At the DFT-r2SCAN level, an O atom (bonded to 4 Zn; 2.54 Å from the defect) at an O vacancy (charge +2; the missing O was bonded to 2 In and 2 Zn; nearest metals Zn at 2.3 Å, In at 2.4 Å, Zn at 2.5 Å, In at 2.6 Å and Zn at 3.0 Å) in amorphous indium gallium zinc oxide with an atomic ratio of In:Ga:Zn = 5:1:6 (remark: not checked against measurements; a learned potential made the glass; without the cell's charged background, about 0.2 eV higher per unit of positive charge; with the core hole its sign may differ) shows an O 1s XPS binding energy shift (initial-state approximation) referenced to the mean of all O sites in the defect-free film of 0.47 eV and an O 1s binding energy shift without final-state effects, relative to the same atom in the absence of the defect of 0.48 eV.